First-principles data

formula	space group	case	method	remark	energy of substitution [eV]
AgCu2PS4	Pmn21	Cd substituting for Ag, 1 in 4	vdW-DF3-opt1	doubtful: it includes the strain energy of another functional's geometry	0.5
orthorhombic Sr$_2$AgGa$_3$	Fmmm	aluminum incorporated on the gallium sublattice (site 1 of 2), on 1 of 18 sublattice sites	SevenNet-l3i5 (machine-learned potential)	doubtful: it relaxed to a cell whose proportions differ from the given one's by over 8%	0.4
beta-indium monoselenide	-	scandium incorporated on the selenium sublattice, on 1 of 16 sublattice sites	HSE	doubtful: it includes the strain energy of another functional's geometry	2.5
trigonal HfMoN	P3m1	carbon incorporated on the nitrogen sublattice, on 1 of 9 sublattice sites	HSE	doubtful: it includes the strain energy of another functional's geometry	0.6
trigonal Ba$_3$ScHf$_2$O$_9$	P-3m1	tin incorporated on the hafnium sublattice, on 1 of 4 sublattice sites	PET-OMAD-S (machine-learned potential)	-	5.6
monoclinic Ca$_3$Pd$_2$Au$_7$	C2/m	strontium incorporated on the calcium sublattice (20-fold site), on 1 of 9 sublattice sites	PET-OMAD-S (machine-learned potential)	-	-0.2
cubic MgRh$_2$In	Fm-3m	platinum incorporated on the rhodium sublattice, on 1 of 16 sublattice sites	GGA-PBEsol	-	-0.5
monoclinic HfTi$_4$NbN$_6$	Pm	tin incorporated on the titanium sublattice (site 4 of 4), on 1 of 8 sublattice sites	PET-MAD-S 1.6 (machine-learned potential)	-	5.9
monoclinic In$_3$Ga$_2$P$_2$Sb$_3$	C2	nickel incorporated on the gallium sublattice, on 1 of 6 sublattice sites	GGA-PBEsol	-	1.2
tetragonal BaCu$_2$O$_2$	I4$_1$/amd	boron incorporated on the copper sublattice, on 1 of 12 sublattice sites	HSE	doubtful: it includes the strain energy of another functional's geometry	-0.4
chalcopyrite cadmium germanium arsenide	-	iridium incorporated on the germanium sublattice, on 1 of 8 sublattice sites	DFT-LDA	doubtful: it includes the strain energy of another functional's geometry	1.6
orthorhombic Pb$_5$Sn$_3$S$_4$Se$_4$	Pmm2	indium incorporated on the tin sublattice (site 3 of 3), on 1 of 6 sublattice sites	HSE	doubtful: it includes the strain energy of another functional's geometry	0.1
monoclinic In$_5$P$_2$AsSb$_2$	Cm	oxygen incorporated on the phosphorus sublattice, on 1 of 6 sublattice sites	BEEF-vdW	doubtful: it includes the strain energy of another functional's geometry	-0.9
hexagonal Zr$_3$O	P6$_3$22	zinc incorporated on the zirconium sublattice, on 1 of 18 sublattice sites	r²SCAN	-	1.0
In3Ga2Al3As8	Cm	Ge substituting for Al (site 1 of 3), 1 in 9	GGA-PBEsol	doubtful	1.3
tetragonal Y$_2$Sn$_3$Sb	I4$_1$/amd	germanium incorporated on the tin sublattice (12-fold site), on 1 of 12 sublattice sites	MACE-MPA-0 (machine-learned potential)	-	0.1
trigonal Ga$_5$AlN$_3$As$_3$	P3m1	tin incorporated on the gallium sublattice (site 5 of 5), on 1 of 15 sublattice sites	GGA-PBEsol	-	1.7
1T-vanadium diselenide	-	tin incorporated on the vanadium sublattice, on 1 of 9 sublattice sites	PET-OMat-S (machine-learned potential)	not the ground state; doubtful: it includes the strain energy of another functional's geometry	1.9
A15 Ta3Au	Pm-3n	Mg substituting for Au, 1 in 8	r²SCAN	-	1.0
cubic Ta$_2$CrRu	Fm-3m	manganese incorporated on the ruthenium sublattice, on 1 of 8 sublattice sites	MACE-MPA-0 (machine-learned potential)	-	0.2
A15 triniobium aluminide	-	bismuth incorporated on the niobium sublattice, on 1 of 24 sublattice sites	HSE	-	0.0
hexagonal PtAu$_3$	P-6m2	silver incorporated on the platinum sublattice, on 1 of 9 sublattice sites	HSE	doubtful	0.1
trigonal Ge$_3$Si$_2$C	P3m1	gallium incorporated on the silicon sublattice (site 1 of 2), on 1 of 18 sublattice sites	r²SCAN+D3(BJ)	doubtful	0.1
rhombohedral Na$_3$HgF$_6$	R3	gold incorporated on the mercury sublattice, on 1 of 4 sublattice sites	vdW-DF3-opt1	doubtful: it includes the strain energy of another functional's geometry	-0.1